DFT results

crystal  symmetry  method  remark  result
Co4Pt2Ni2Al3Si  Fmm2  DFT (PBEsol)  -  mass per unit volume 8.702 g/cm^3; average nearest-neighbor distance 2.305 Å; cell parameter a 7.629 Å; unit cell dimension b 7.808 Å; c-axis lattice parameter 10.92 Å; average nearest-neighbor distance around Si (CN = 8) 2.299 Å
AgLu2AsSe2  I-4m2, No. 119  r²SCAN+SOC  -  formation energy -1.18 eV/atom
SrMgBiH  P4/nmm, No. 129  DFT (LDA)  doubtful: it includes the strain energy of another functional's geometry  formation energy -0.68 eV/atom
ZrRhAuZn  I-4m2, No. 119  hybrid DFT (HSE06)  doubtful: the average over energy may be far from the value at the Fermi level itself, and can even change the other way  density of states within about 0.2 eV of the Fermi energy 0.198 states/eV per atom